[HSE06 on r2SCAN geometries] carborundum (SiC) (P63mc), Si-site Sn at the Si-core 90° partial (Shockley type, basal plane), 4H polytype, Burgers vector 1/3⟨1-100⟩, line along ⟨11-20⟩, glide plane (0001), core structure: glide set, with the single-period reconstruction, one defect per 12.3 Å of line (remark: the same calculation in r2SCAN missed its lab check in Si): E_b to the dislocation (E_b > 0 attractive), E_F − E_VBM = 0.76 eV = 0.79 eV, E_b to the dislocation (E_b > 0 attractive), E_F − E_VBM = 2.61 eV = 0.79 eV